Formula & Symmetry & Case & Method & Remark & Result \\
\hline
Pt$_4$Bi$_3$SbAs$_4$ & R3 & - & LDA & - & density of states N(E) averaged over approximately E$_F$ ± 0.4 eV 0.208 states/eV per atom; excess enthalpy over a mechanical mixture of P213 PtSbAs and P213 PtBiAs 5.011 meV atom⁻¹ \\
Ca$_2$Pd$_3$AuSi$_4$ & P$\bar{4}$m2 & - & HSE06 & - & density of states N(E) averaged over approximately E$_F$ ± 0.4 eV 0.383 states/eV per atom \\
TaCu$_2$Zn$_3$ & P4/mmm & - & TPSS & - & density of states N(E) averaged over approximately E$_F$ ± 0.4 eV 0.341 states/eV per atom \\
Zr$_5$Ti$_3$N$_4$ & Pmm2 & - & HISS & - & density of states N(E) averaged over approximately E$_F$ ± 0.4 eV 0.376 states/eV per atom \\
Rh$_2$PdCu$_9$ & P4/mmm & gold replacing copper (Au$_\text{Cu}$) (site 3 of 4), 1 in 36 & HSE06 & - & density of states N(E) averaged over approximately E$_F$ ± 0.4 eV 0.425 states/eV per atom \\
Zr2V3Cr & R-3m & Nb substituting for V, 1 in 12 & PBEsol & - & density of states N(E) averaged over approximately E$_F$ ± 0.4 eV 1.442 states/eV per atom \\
Co$_4$NiSi$_5$ & P4/m & platinum replacing nickel (Pt$_\text{Ni}$), 1 in 4 & r2SCAN+rVV10 & doubtful: the cells may differ in a second way, such as a distortion that only some of them made, so their differences needn't come from the stated change & density of states N(E) averaged over approximately E$_F$ ± 0.4 eV 0.387 states/eV per atom; spin polarization near the Fermi level -26.93 %; net spin magnetisation per cell 10 Bohr magnetons; largest local spin magnetic moment μ$_{spin}$ 1.055 Bohr magnetons \\
Li$_4$Pt$_3$Si & R32 & tin replacing silicon (Sn$_\text{Si}$), 1 in 4 & r²SCAN & - & density of states N(E) averaged over approximately E$_F$ ± 0.4 eV 0.253 states/eV per atom \\
VOF & P41212 & neutral V vacancy, 24-atom cell & PBEsol & - & density of states N(E) averaged over approximately E$_F$ ± 0.4 eV 0.457 states/eV per atom; spin polarization near the Fermi level 99.65 %; net spin magnetisation per cell 11 Bohr magnetons; largest local spin magnetic moment μ$_{spin}$ 1.441 Bohr magnetons \\
PtPdSi & Pm & Ga substituting for Pt (site 1 of 3), 1 in 12 & HSEsol & - & density of states N(E) averaged over approximately E$_F$ ± 0.4 eV 0.123 states/eV per atom \\
YRhAu2 & I-4m2 & neutral Xe interstitial, 32-atom cell & HISS & doubtful: a label or description may not fit the structure that was computed & density of states N(E) averaged over approximately E$_F$ ± 0.4 eV 0.276 states/eV per atom \\
A15 Ta$_3$Au & - & cobalt replacing gold (Co$_\text{Au}$), 1 in 8 & r2SCAN+rVV10 & - & density of states N(E) averaged over approximately E$_F$ ± 0.4 eV 1.048 states/eV per atom \\